DFT results

La5In2 (space group C2/c) / r²SCAN / resistivity × MFP, worst axis 38.4 ×10⁻¹⁶ Ω m²
Y2TiPt4Al3 (space group P-4m2) / r²SCAN / electron occupation of the 4d subshell per yttrium atom 2.0 / occupied Y 4d band centre relative to E_F -2.49 eV / electron occupation of the 3d subshell per titanium atom 2.8 / occupied Ti 3d band centre relative to E_F -2.06 eV / electron occupation of the 5d subshell per platinum atom 9.0 / occupied Pt 5d band centre relative to E_F -4.13 eV